{"compound": "HfZrSi3", "space_group": "#9", "method": "PET-OMat-S (machine-learned potential)", "lowest optical phonon frequency at Γ (imaginary shown as negative) [1/cm]": 87.56}